{"formula": "Bi3AsS6", "sg": "P21/m", "xc": "r2SCAN with spin–orbit coupling", "remark": "The undoped crystal's own electrons and holes change the coefficient by 10 μV/K or more up to 10¹⁸ per cm³ at 600 K and up to 10²⁰ at 900 K, and the second set's often at heavier doping and lower temperature too. Those values, of which some even have their sign reversed, hang on the gap, and on giving electrons and holes the same relaxation time. r2SCAN usually makes a gap too narrow. HSE06 gives these bands a gap of 0.95 eV", "σ/τ (undoped, 300 K) [×10¹⁸ per Ω m s]": 3.4e-05}
{"formula": "UMnRbTe3", "sg": "P2_1/m", "xc": "r2SCAN+rVV10", "rubidium 4p occupation number per atom": 6.0, "centre of gravity of the occupied Rb 4p states with respect to the top of the valence band [eV]": -12.33, "manganese 3d occupation number per atom": 5.4, "centre of gravity of the occupied Mn 3d states with respect to the top of the valence band [eV]": -4.12, "uranium 6d occupation number per atom": 2.2, "uranium 5f occupation number per atom": 3.1}